Calculated properties

crystal; system; functional; remark; result
the reaction CH2C(CH)CH2* + O* → CH2C(C)CH2* + OH* on Ru(10-15); -; harmonic transition-state theory on rev-vdW-DF2; this method missed its lab check on barriers; "log10 of the forward rate constant in s⁻¹ at 200 °C, per site at unit coverages -2.8; log10 of the forward rate constant in s⁻¹ at 300 °C, per site at unit coverages 0.0; log10 of the forward rate constant in s⁻¹ at 400 °C, per site at unit coverages 2.0; log10 of the reverse reaction rate per site in s⁻¹ at unit coverages and 300 °C -3.0"
elementary step H2O(ads) + Cl(ads) → HCl(ads) + OH(ads) on C54-TiSi2(111) with Si termination; -; harmonic transition-state theory on rev-vdW-DF2; this method missed its lab check on barriers; "log10 of the forward rate constant in s⁻¹ at 200 °C, per site at unit coverages 9.6; log10 of the forward rate constant in s⁻¹ at 300 °C, per site at unit coverages 10.0; log10 of the forward rate constant in s⁻¹ at 400 °C, per site at unit coverages 10.3; log10 of the reverse reaction rate per site in s⁻¹ at unit coverages and 300 °C 11.2"
reaction Ir(EtCp)(cod)* → Ir(EtCp)* + cod* on Ir(111) precovered with 7.4 O per nm²; 1.61 nm² cell, cod: 1,5-cyclooctadiene; harmonic transition-state theory on RPBE//rev-vdW-DF2; "includes a transfer of charge that depends on the cell, and is probably overstated; DFT didn't follow the whole path; may be too fast, as any rise to the separated fragments isn't counted; the reactant is unbound in this method, so this means little"; "log10 of the rate constant of the forward reaction in s⁻¹ at 200 °C -7.2; log10 of the rate constant of the forward reaction in s⁻¹ at 300 °C -3.6; log10 of the rate constant of the forward reaction in s⁻¹ at 400 °C -1.0"
MoCl4* + H* → MoCl3* + HCl* on Mo(110) predosed to 5.3 H per nm²; surface cell area 1.12 nm²; harmonic transition-state theory on r2SCAN+rVV10//rev-vdW-DF2; "the same calculation in rev-vdW-DF2 missed its lab check on clean surfaces' barriers; it may split as it lands; no saddle, and the path may rise further; may be too fast, as any rise to the separated fragments isn't counted"; "log10 of the forward rate constant in s⁻¹ at 200 °C, per site at unit coverages -13.4; log10 of the forward rate constant in s⁻¹ at 300 °C, per site at unit coverages -8.4; log10 of the forward rate constant in s⁻¹ at 400 °C, per site at unit coverages -4.9"
CCCHCHCHCHCHO* + O* -> CCCHCHCHCHCO* + OH* on Cu (111); -; harmonic transition-state theory on rev-vdW-DF2; this method missed its lab check on barriers; "log10 of the forward rate constant in s⁻¹ at 200 °C, per site at unit coverages 1.8; log10 of the forward rate constant in s⁻¹ at 300 °C, per site at unit coverages 3.9; log10 of the forward rate constant in s⁻¹ at 400 °C, per site at unit coverages 5.3; log10 of the reverse reaction rate per site in s⁻¹ at unit coverages and 300 °C 2.8"
reaction Rh(EtCp)(chd)* → Rh(EtCp)* + chd* on Rh(111); chd: 1,3-cyclohexadiene; harmonic transition-state theory on rev-vdW-DF2; "this method missed its lab check on barriers; a much lower path may exist; DFT didn't follow the whole path"; "log10 of the rate constant of the forward reaction in s⁻¹ at 200 °C -8.8; log10 of the rate constant of the forward reaction in s⁻¹ at 300 °C -5.0; log10 of the rate constant of the forward reaction in s⁻¹ at 400 °C -2.3; log10 of the reverse reaction rate per site in s⁻¹ at unit coverages and 300 °C -23.0; base-10 logarithm of the reactive sticking coefficient at 300 °C -9.5"
the reaction Mo(NH2)Cp2* → MoCp2(NH)* + H* on Mo/N-terminated β-Mo2N(001); -; harmonic transition-state theory on rev-vdW-DF2; this method missed its lab check on barriers; "log10 of the rate constant of the forward reaction in s⁻¹ at 200 °C 2.9; log10 of the rate constant of the forward reaction in s⁻¹ at 300 °C 4.7; log10 of the rate constant of the forward reaction in s⁻¹ at 400 °C 6.0"
reaction Al(CH3CH(CH2)CH3)3Cl* + Cu* → Al(CH3CH(CH2)CH3)2Cl* + Cu(CH3CH(CH2)CH3)* on Al-terminated θ-CuAl2(001); -; harmonic transition-state theory on RPBE//rev-vdW-DF2; "the surface itself rearranges; the saddle is only one stage's, and another may be higher; DFT didn't follow the whole path; the saddle is mainly another motion than the bond's breaking"; "log10 of the forward rate constant in s⁻¹ at 200 °C, per site at unit coverages 9.5; log10 of the forward rate constant in s⁻¹ at 300 °C, per site at unit coverages 10.2; log10 of the forward rate constant in s⁻¹ at 400 °C, per site at unit coverages 10.7"
dissociation of adsorbed AlH(CH3)Cl into adsorbed AlHCl and CH3 on the Al-terminated Al3Ti(110) surface; -; harmonic transition-state theory on rev-vdW-DF2; "this method missed its lab check on barriers; the saddle is mainly another motion than the bond's breaking"; "log10 of the rate constant of the forward reaction in s⁻¹ at 200 °C 6.9; log10 of the rate constant of the forward reaction in s⁻¹ at 300 °C 7.9; log10 of the rate constant of the forward reaction in s⁻¹ at 400 °C 8.7; log10 of the reverse reaction rate per site in s⁻¹ at unit coverages and 300 °C 11.1; base-10 logarithm of the reactive sticking coefficient at 300 °C 0.0"
the reaction CH3C(C)CH2* → CH3CC* + CH2* on Al-terminated Al3Ta(110); -; harmonic transition-state theory on RPBE//rev-vdW-DF2; -; "log10 of the rate constant of the forward reaction in s⁻¹ at 200 °C 2.2; log10 of the rate constant of the forward reaction in s⁻¹ at 300 °C 4.2; log10 of the rate constant of the forward reaction in s⁻¹ at 400 °C 5.7; log10 of the reverse reaction rate per site in s⁻¹ at unit coverages and 300 °C 5.3"
reaction star-C4* → CCC* + C* on Si-terminated MnP-type RhSi(011) (axes b < a < c); star-C4: three bare carbon atoms around a fourth; harmonic transition-state theory on r2SCAN+rVV10//rev-vdW-DF2; the same calculation in rev-vdW-DF2 missed its lab check on barriers; "log10 of the rate constant of the forward reaction in s⁻¹ at 200 °C 2.7; log10 of the rate constant of the forward reaction in s⁻¹ at 300 °C 4.6; log10 of the rate constant of the forward reaction in s⁻¹ at 400 °C 5.9; log10 of the reverse reaction rate per site in s⁻¹ at unit coverages and 300 °C -0.2"